| Compound | Space group | System | Theory | Result |
|---|---|---|---|---|
| rhombohedral Cr₂CN | R3̄m | magnetic ordering: ferromagnetic | DFT (PBE) | volume per atom 8.7 Å^3/atom |
| monoclinic VTi₃Si₂Ge₂ | Pm | using the HfTi₃Si₂Ge₂ cell parameters | LAK | N(E) within ~0.2 eV of E_F 0.523 states/eV per atom |